We ran PBE0-D3(BJ)//ωB97X-D3(BJ) on gaseous Se(CF3)Cl (name: chloro(trifluoromethyl)selenium) (remark: not checked against measurements) and found that its vertical ionisation energy (VIE) is 9.75 eV, its adiabatic IP is 9.49 eV, its electron affinity at the fixed neutral geometry is 0.72 eV, its AEA is 2.09 eV and its anion vertical detachment energy is 3.50 eV.
We ran ωB97X-D3(BJ) on gaseous SnMe2F (name: fluorodimethyltin) and found that its charge on the Sn atom from Hirshfeld population analysis (HPA) is 0.50 e, its sum of Hirshfeld atomic charges within each CH3 ligand is -0.09 e, its charge on the F atom from Hirshfeld population analysis (HPA) is -0.33 e, its Hirshfeld atomic spin population of tin is 0.68, its sum of Hirshfeld atomic spin populations within each CH3 ligand is 0.14 and its Hirshfeld atomic spin population of fluorine is 0.05.
We ran LAK on r2SCAN geometries on a Zn atom (neighbours O at 1.87, 1.93 and 1.94 Å; nearest metal Ga at 2.79 Å; 1.6 Å from the defect) at an O vacancy (charge +1; the missing O was bonded to 1 Ga and 2 Zn; nearest metals Zn at 1.6 Å, Ga at 1.8 Å, Zn at 2.4 Å, Ga at 3.2 Å and Zn at 3.4 Å) in non-crystalline Ga-Zn oxide of metal composition Ga:Zn = 1:2 (remark: not checked against measurements; a learned potential made the glass; the isotropic part lacks core polarization; this form is never the stable one in HSE06) and found that its A_iso(⁶⁷Zn) is 92.0 MHz, its smallest-magnitude principal value of the ⁶⁷Zn hyperfine tensor is 79.0 MHz, its ⁶⁷Zn HFC tensor principal value of intermediate magnitude is 83.0 MHz and its ⁶⁷Zn hyperfine tensor eigenvalue of greatest magnitude is 113 MHz.
We ran r2SCAN-D4//ωB97X-D3(BJ) on the gas-phase ligand exchange WH2Cp2 + Al(CH3)2Cl → WHCp2Cl + AlH(CH3)2 (remark: not checked against measurements) and found that its enthalpy change of the reaction at 298 K is 109.2 kJ mol⁻¹.
When the band of the rock of SiH3 bonded to C (the higher in wavenumber of 2 such; 2 modes per cell) at the reacting site after the step SiH4(g) → SiH3* + H* (at the two atoms of one dimer (bare Si and bare C)) on pristine Si(001)(2×1) (slab model with a cell area of 2.4 nm²) is calculated with DFT-PBEsol (remark: not checked against measurements; the product may have lower forms), the absolute IR intensity A per cell (E-field perpendicular to the surface) is 0.8 km/mol.
We ran BEEF-vdW on rev-vdW-DF2 geometries on an ordered monolayer of the thiol C11H22S (R-SH → RS* + H*, R = undec-10-enyl, H* on a surface anion) on bare monoclinic WO3(001) (3.69 molecules per nm², 2 per cell) (remark: not checked against measurements; protons moved, so the layer isn't quite the equation's product) and found that its energy of reaction per attached molecule starting from the unfunctionalised substrate and the gas (negative if downhill) is -1.20 eV.
We ran CCSD(T)//ωB97X-D3(BJ) on the polar dissociation of an isolated InFCl molecule to InF⁺ and Cl⁻ by electron impact (remark: not checked against measurements) and found that its thermochemical threshold at 0 K is 8.18 eV.
When an O atom (bonded to 1 In and 2 Zn; to 1 In and 3 Zn without the defect; 3.35 Å from the defect) at an O vacancy (charge +2; the missing O was bonded to 1 Ga and 3 Zn; nearest metals Zn at 2.1 Å, Ga at 2.3 Å, Zn at 2.5 Å, Zn at 2.6 Å and Zn at 3.1 Å) in amorphous indium gallium zinc oxide with an atomic ratio of In:Ga:Zn = 1:3:6 is calculated with DFT (r2SCAN) (remark: such values missed their lab check; a learned potential made the glass; includes a lasting rearrangement of the glass), the electric quadrupole coupling constant C_Q of the O-17 nucleus is 4.12 MHz and the quadrupolar asymmetry is 0.67.
When the reaction Mo(CO)6 → Mo(CO)5* + CO* on clean (111) surface of platinum (cell footprint 1.07 nm², gas pressure set to 10 Pa) is calculated with transition-state theory on r2SCAN+rVV10 (remark: this method missed its lab check on sticking probabilities; a lower, reacted state exists; its electronic state is in doubt), the log10(net TOF / s⁻¹) at 150 °C, without competing reactions is 4.2, the log10(net TOF / s⁻¹) at 250 °C, without competing reactions is 4.2, the log10(net TOF / s⁻¹) at 350 °C, without competing reactions is 4.1 and the log10(net TOF / s⁻¹) at 450 °C, without competing reactions is 4.1.
When the hydrogen-transfer step H2O2* + Me-amd* → OOH* + HMe-amd* over Cu(111) (HMe-amd: N,N'-dimethylacetamidine, Me-amd: N,N'-dimethylacetamidinate) is calculated with harmonic transition-state theory on rev-vdW-DF2 (remark: this method missed its lab check on barriers; a lower minimum lies just before the saddle), the log10(k_f/s⁻¹) at 200 °C, per site at unit coverages is 12.1, the log10(k_f/s⁻¹) at 300 °C, per site at unit coverages is 11.8 and the log10(k_f/s⁻¹) at 400 °C, per site at unit coverages is 11.5.
We ran HSE06 (relaxed in HSE06) on F_i defect in amorphous In-Ga-Zn oxide, cation ratio In:Ga:Zn = 2:1:2 (fluoride when the charge is -1, with F bonds of 2.03 Å to Zn, 2.26 Å to In and 2.48 Å to a second Zn, Fermi level at the CB minimum, μ_F taken from ½F2) (remark: a learned potential made the glass; not checked against measurements; one site in one model) and found that its formation energy in charge state -1 is -2.90 eV.
We ran DFT (r2SCAN) on Si_Ga in gallium nitride (charge +1, C3v symmetry, local vibrational mode: the 2nd highest of 5, mostly of atoms other than the defect's Si) (remark: may lie within the host's longitudinal optical band) and found that its Δω_harm (²⁸Si→³⁰Si at defect Si) is 0.0 cm⁻¹ and its harmonic wavenumber shift Δν for ¹⁵N-for-¹⁴N substitution at one nitrogen atom 1.78 Å from the defect's silicon is -13.7 cm⁻¹.
We ran rev-vdW-DF2 on P_Ti defect at a depth of 0.6 Å in Si/Ti-terminated C54-TiSi2(131) (shortest axis a, longest axis c, phosphorus relaxes out of the lattice site) (remark: run without spin, though it may be magnetic; metastable, as the impurity lies lower away from the site) and found that its z(P) − z(top atoms of clean surface) is -0.10 Å, its deviation of the phosphorus atom from the regular lattice position is 1.11 Å, its shortest P–Si distance is 2.19 Å, its QTAIM charge of P is -1.34 e and its largest atomic displacement in the host lattice is 0.97 Å.
We ran ωB97X-D3(BJ) on gaseous SnFBr2⁺ (singlet, cation of: dibromofluorotin) and found that its distance between Sn and F is 1.862 Å, its distance between the central Sn atom and a coordinating Br atom is 2.345 Å, its bromine–tin–bromine angle is 130 ° and its Br–Sn–F angle is 115 °.
When a surface O atom (bonded to Ga, and to Si of the adsorbate; 0.4 Å below the adsorbate-free surface's top heavy atom; one of 2 alike) beside the adsorbed product of the step O-H* + O-SiMe2(NMe2)* → (O)2SiMe2* + HNMe2 (earlier: SiMe2(NMe2)2 binds at O-H and loses NMe2 as HNMe2) on amorphous InGaZnO4 with 6.9 OH per nm² (coverage 0.86 per nm²) is calculated with PBEsol ΔSCF on r2SCAN+rVV10 geometries (remark: its lab check passed, but had no case like this; one small patch, and a learned potential made the glass; the surface is metastable, as it has a lower form; the product may have lower forms), the E_B(O 1s) (adsorbate-free surface E_vac = 0, calibrated to one experimental line) is 535.43 eV and the O 1s relative binding energy (substrate line set to zero) is 0.79 eV.
We ran HSE06 on r2SCAN geometries on an In atom (bonded to 6 O; 2.99 Å from the defect) at an O vacancy holding two H (charge 0; as two H on metals; the missing O was bonded to 3 In; nearest metals In at 1.7 Å, In at 2.3 Å, In at 2.3 Å, In at 3.1 Å and In at 3.6 Å) in amorphous indium gallium zinc oxide with an atomic ratio of In:Ga:Zn = 10:1:1 (remark: such values missed their lab check, which had only other elements; a learned potential made the glass) and found that its indium-115 quadrupolar coupling C_Q is 198 MHz.